Computed values

| Compound | Space group | Method | Bulk modulus [GPa] |
|---|---|---|---|
| TiMo7N12 | Cm | DFT-PBEsol | 235 |
| Os2SiS3 | P-1, no. 2 | r2SCAN+rVV10 | 172 |